DFT results

Q: What does LDA give for TaWN in P3m1 (3 + 3 superlattice)?
A: The mass density is 17.09 g cm⁻³, the average nearest-neighbor distance ⟨d_NN⟩ is 2.146 angstrom, the lattice parameter along the a axis is 2.900 angstrom, the unit-cell parameter c is 15.16 angstrom, the average distance d_avg from Ta to the 3 nearest atoms is 2.162 angstrom and the average distance d_avg from W to the 3 nearest atoms is 2.138 angstrom.

Task: estimate the r2SCAN result for NaAgSe in P4/mmm (2 + 2 superlattice).
Answer: mass density 4.948 g cm⁻³, average nearest-neighbor distance ⟨d_NN⟩ 2.829 angstrom, lattice parameter along the a axis 4.671 angstrom, unit-cell parameter c 12.91 angstrom, average distance d_avg from Na to the 4 nearest atoms 2.892 angstrom and average distance d_avg from Ag to the 4 nearest atoms 2.788 angstrom

Task: estimate the r2SCAN result for SrNaInHg in P4/mmm (2 + 2 superlattice).
Answer: mass density 6.080 g cm⁻³, average nearest-neighbor distance ⟨d_NN⟩ 3.333 angstrom, lattice parameter along the a axis 5.513 angstrom, unit-cell parameter c 15.31 angstrom, average distance d_avg from In to the 8 nearest atoms 3.369 angstrom and average distance d_avg from Hg to the 8 nearest atoms 3.343 angstrom

Q: What does PBE+D3(BJ) give for ordered MoS1.5Se0.5 in P3m1?
A: The mass density is 5.694 g cm⁻³, the average nearest-neighbor distance ⟨d_NN⟩ is 2.421 angstrom, the lattice parameter along the a axis is 3.179 angstrom, the unit-cell parameter c is 12.23 angstrom and the average distance d_avg from Mo to the 6 nearest atoms is 2.432 angstrom.

Q: What does PBEsol give for TaVCo6 in Cmme (2 + 2 superlattice)?
A: The mass density is 10.86 g cm⁻³, the average nearest-neighbor distance ⟨d_NN⟩ is 2.445 angstrom, the lattice parameter along the a axis is 5.008 angstrom, the unit cell dimension b is 7.144 angstrom, the unit-cell parameter c is 10.01 angstrom and the average distance d_avg from V to the 12 nearest atoms is 2.486 angstrom.

Q: What does PBEsol give for NaCl-type AgCl?
A: The mass density is 5.889 g cm⁻³, the average nearest-neighbor distance ⟨d_NN⟩ is 2.724 angstrom, the lattice parameter along the a axis is 5.448 angstrom and the average distance d_avg from Ag to the 6 nearest atoms is 2.724 angstrom.
Experimentally, AgCl (Fm-3m) has a density of 5.57 g/cm³ (NaCl type) and a = 5.55 Å (298 K).

Task: estimate the PBE result for Si4C2SnGe in Pm (2 + 2 superlattice).
Answer: mass density 3.992 g cm⁻³, average nearest-neighbor distance ⟨d_NN⟩ 2.058 angstrom, lattice parameter along the a axis 7.285 angstrom, unit cell dimension b 3.640 angstrom, unit-cell parameter c 10.28 angstrom and cell angle beta (conventional cell) 90.03 °

Q: What does PBEsol give for GaAlAsP in Pmm2 (1 + 1 superlattice)?
A: The mass density is 3.910 g cm⁻³, the average nearest-neighbor distance ⟨d_NN⟩ is 2.394 angstrom, the lattice parameter along the a axis is 3.933 angstrom, the unit cell dimension b is 3.935 angstrom, the unit-cell parameter c is 5.560 angstrom and the average distance d_avg from P to the 4 nearest atoms is 2.380 angstrom.

Q: What does r2SCAN give for ordered Si0.5Ge0.5 in Pmma (2 + 2 superlattice)?
A: The mass density is 3.920 g cm⁻³, the average nearest-neighbor distance ⟨d_NN⟩ is 2.385 angstrom, the lattice parameter along the a axis is 3.922 angstrom, the unit cell dimension b is 3.927 angstrom, the unit-cell parameter c is 5.541 angstrom and the average distance d_avg from Ge to the 4 nearest atoms is 2.420 angstrom.

Q: What does PBE give for RuIr in P4/nmm (2 + 2 superlattice)?
A: The mass density is 17.21 g cm⁻³, the average nearest-neighbor distance ⟨d_NN⟩ is 2.701 angstrom, the lattice parameter along the a axis is 2.712 angstrom, the unit-cell parameter c is 7.694 angstrom, the average distance d_avg from Ir to the 12 nearest atoms is 2.725 angstrom and the average distance d_avg from Ru to the 12 nearest atoms is 2.705 angstrom.

Task: estimate the PBE result for HfTiMo2CN3 in P3m1 (1 + 1 superlattice).
Answer: mass density 9.199 g cm⁻³, average nearest-neighbor distance ⟨d_NN⟩ 2.188 angstrom, lattice parameter along the a axis 2.946 angstrom, unit-cell parameter c 11.35 angstrom, average distance d_avg from Ti to the 6 nearest atoms 2.168 angstrom and average distance d_avg from Hf to the 6 nearest atoms 2.296 angstrom

Task: estimate the PBE result for AgPt in Pmmn (2 + 2 superlattice).
Answer: mass density 15.19 g cm⁻³, average nearest-neighbor distance ⟨d_NN⟩ 2.800 angstrom, lattice parameter along the a axis 2.800 angstrom, unit cell dimension b 4.093 angstrom, unit-cell parameter c 5.777 angstrom and average distance d_avg from Ag to the 12 nearest atoms 2.873 angstrom

Task: estimate the r2SCAN result for TaTiNb2Re4 in P21/m (2 + 2 superlattice).
Answer: mass density 15.16 g cm⁻³, average nearest-neighbor distance ⟨d_NN⟩ 2.712 angstrom, lattice parameter along the a axis 2.769 angstrom, unit cell dimension b 8.862 angstrom, unit-cell parameter c 10.40 angstrom and cell angle beta (conventional cell) 95.69 °

Q: What does PBE give for Nb6IrAu in Pm-3 (1 + 1 superlattice)?
A: The mass density is 11.19 g cm⁻³, the average nearest-neighbor distance ⟨d_NN⟩ is 2.637 angstrom, the lattice parameter along the a axis is 5.199 angstrom, the average distance d_avg from Au to the 12 nearest atoms is 2.918 angstrom and the average distance d_avg from Ir to the 12 nearest atoms is 2.895 angstrom.

Q: What does PBE give for HfSiO4 in F-43m?
A: The mass density is 3.207 g cm⁻³, the average nearest-neighbor distance ⟨d_NN⟩ is 1.684 angstrom, the lattice parameter along the a axis is 8.244 angstrom and the average distance d_avg from Hf to the 4 nearest atoms is 1.937 angstrom.
Experiment gives HfSiO4 (hafnon, zircon type, I41/amd) a density of 7 g/cm³.

Task: estimate the LDA result for ordered Hf0.5Ti0.5O2 in P2/c (2 + 2 superlattice).
Answer: mass density 6.537 g cm⁻³, average nearest-neighbor distance ⟨d_NN⟩ 1.931 angstrom, lattice parameter along the a axis 5.421 angstrom, unit cell dimension b 5.433 angstrom, unit-cell parameter c 5.681 angstrom and cell angle beta (conventional cell) 118.2 °
In the lab, Hf0.5Ti0.5O2 (Pbcn) shows a density of 7.21 g/cm³.

Task: estimate the PBEsol result for Pb2HfTiN4 in Pmc21 (2 + 2 superlattice).
Answer: mass density 8.682 g cm⁻³, average nearest-neighbor distance ⟨d_NN⟩ 2.051 angstrom, lattice parameter along the a axis 6.027 angstrom, unit cell dimension b 8.199 angstrom, unit-cell parameter c 5.393 angstrom and average distance d_avg from Ti to the 4 nearest atoms 1.923 angstrom

Task: estimate the PBE result for Pb2Sn2S2TeSe in Pm (1 + 1 superlattice).
Answer: mass density 6.575 g cm⁻³, average nearest-neighbor distance ⟨d_NN⟩ 2.921 angstrom, lattice parameter along the a axis 7.514 angstrom, unit cell dimension b 4.327 angstrom, unit-cell parameter c 7.585 angstrom and cell angle beta (conventional cell) 109.1 °

Q: What does PBEsol give for Cd2MgZnO4 in P-4m2 (1 + 1 superlattice)?
A: The mass density is 5.688 g cm⁻³, the average nearest-neighbor distance ⟨d_NN⟩ is 2.033 angstrom, the lattice parameter along the a axis is 3.368 angstrom, the unit-cell parameter c is 9.742 angstrom, the average distance d_avg from Zn to the 4 nearest atoms is 1.982 angstrom and the average distance d_avg from Mg to the 4 nearest atoms is 1.986 angstrom.

Q: What does PBE give for Mn2Ni2SeSTe2 in P3m1 (2 + 2 superlattice) (remark: doubtful)?
A: The mass density is 6.740 g cm⁻³, the average nearest-neighbor distance ⟨d_NN⟩ is 2.583 angstrom, the lattice parameter along the a axis is 3.811 angstrom, the unit-cell parameter c is 23.25 angstrom, the average distance d_avg from Se to the 6 nearest atoms is 2.595 angstrom and the average distance d_avg from S to the 6 nearest atoms is 2.553 angstrom.

Q: What does PBE+D3(BJ) give for ZrSnS2SeTe in P3m1 (1 + 1 superlattice)?
A: The mass density is 5.343 g cm⁻³, the average nearest-neighbor distance ⟨d_NN⟩ is 2.653 angstrom, the lattice parameter along the a axis is 3.765 angstrom, the unit-cell parameter c is 12.17 angstrom, the average distance d_avg from Sn to the 6 nearest atoms is 2.661 angstrom and the average distance d_avg from Zr to the 6 nearest atoms is 2.727 angstrom.

Q: What does PBEsol give for W2CrMoN4 in P-6m2 (2 + 2 superlattice)?
A: The mass density is 12.47 g cm⁻³, the average nearest-neighbor distance ⟨d_NN⟩ is 2.118 angstrom, the lattice parameter along the a axis is 2.823 angstrom, the unit-cell parameter c is 22.06 angstrom, the average distance d_avg from Mo to the 6 nearest atoms is 2.209 angstrom and the average distance d_avg from Cr to the 6 nearest atoms is 2.079 angstrom.

Q: What does PBEsol give for LiCuClBr in Pm (1 + 1 superlattice)?
A: The mass density is 3.669 g cm⁻³, the average nearest-neighbor distance ⟨d_NN⟩ is 2.342 angstrom, the lattice parameter along the a axis is 6.363 angstrom, the unit cell dimension b is 3.913 angstrom, the unit-cell parameter c is 6.754 angstrom and the cell angle beta (conventional cell) is 90.23 °.

Task: estimate the PBE result for ordered Al0.5Ga0.5N in P3m1 (2 + 2 superlattice).
Answer: mass density 4.624 g cm⁻³, average nearest-neighbor distance ⟨d_NN⟩ 1.925 angstrom, lattice parameter along the a axis 3.173 angstrom, unit-cell parameter c 10.28 angstrom, average distance d_avg from Ga to the 4 nearest atoms 1.957 angstrom and average distance d_avg from Al to the 4 nearest atoms 1.919 angstrom

Q: What does PBE give for Zn4TeSeS2 in P-4m2 (2 + 2 superlattice)?
A: The mass density is 4.761 g cm⁻³, the average nearest-neighbor distance ⟨d_NN⟩ is 2.436 angstrom, the lattice parameter along the a axis is 4.041 angstrom, the unit-cell parameter c is 22.73 angstrom, the average distance d_avg from Se to the 4 nearest atoms is 2.478 angstrom and the average distance d_avg from Te to the 4 nearest atoms is 2.615 angstrom.

Task: estimate the PBEsol result for CoNiAg2Cu4 in P4/mmm (1 + 1 superlattice) (remark: not the ground state).
Answer: mass density 9.784 g cm⁻³, average nearest-neighbor distance ⟨d_NN⟩ 2.580 angstrom, lattice parameter along the a axis 3.748 angstrom, unit-cell parameter c 7.098 angstrom, average distance d_avg from Ni to the 12 nearest atoms 2.603 angstrom and average distance d_avg from Co to the 12 nearest atoms 2.605 angstrom

Q: What does r2SCAN give for TiMo2RuCN in Imm2 (1 + 1 superlattice)?
A: The mass density is 8.512 g cm⁻³, the average nearest-neighbor distance ⟨d_NN⟩ is 2.041 angstrom, the lattice parameter along the a axis is 4.251 angstrom, the unit cell dimension b is 4.278 angstrom, the unit-cell parameter c is 7.870 angstrom and the average distance d_avg from N to the 6 nearest atoms is 2.097 angstrom.

Q: What does PBEsol give for VMoN2 in P-6m2?
A: The mass density is 7.925 g cm⁻³, the average nearest-neighbor distance ⟨d_NN⟩ is 2.091 angstrom, the lattice parameter along the a axis is 2.793 angstrom, the unit-cell parameter c is 5.426 angstrom and the average distance d_avg from V to the 6 nearest atoms is 2.076 angstrom.

Task: estimate the PBE result for TiNbCuRuAl4 in P-4m2 (2 + 2 superlattice).
Answer: mass density 5.645 g cm⁻³, average nearest-neighbor distance ⟨d_NN⟩ 2.729 angstrom, lattice parameter along the a axis 3.884 angstrom, unit-cell parameter c 16.11 angstrom, average distance d_avg from Ru to the 12 nearest atoms 2.761 angstrom and average distance d_avg from Cu to the 12 nearest atoms 2.803 angstrom

Task: estimate the PBE result for LaLuY2O6 in P3m1 (2 + 2 superlattice).
Answer: mass density 6.876 g cm⁻³, average nearest-neighbor distance ⟨d_NN⟩ 2.305 angstrom, lattice parameter along the a axis 3.717 angstrom, unit-cell parameter c 23.72 angstrom, average distance d_avg from La to the 7 nearest atoms 2.486 angstrom and average distance d_avg from Lu to the 7 nearest atoms 2.359 angstrom

Task: estimate the PBEsol result for LuIr3B2 in P6/mmm.
Answer: mass density 16.43 g cm⁻³, average nearest-neighbor distance ⟨d_NN⟩ 2.348 angstrom, lattice parameter along the a axis 5.393 angstrom, unit-cell parameter c 3.102 angstrom and average distance d_avg from Lu to the 20 nearest atoms 3.111 angstrom

Q: What does PBEsol give for ZnCdHg2S4 in P3m1 (2 + 2 superlattice)?
A: The mass density is 6.196 g cm⁻³, the average nearest-neighbor distance ⟨d_NN⟩ is 2.454 angstrom, the lattice parameter along the a axis is 4.046 angstrom, the unit-cell parameter c is 26.75 angstrom, the average distance d_avg from Cd to the 4 nearest atoms is 2.504 angstrom and the average distance d_avg from Zn to the 4 nearest atoms is 2.396 angstrom.